DFT results

Task: estimate the r2SCAN+U result for NiO6SeZn2 (C2/c) (300 K).
Answer: ω at 50% κph accumulation 57 cm^-1 and ω at 90% κph accumulation 118 cm^-1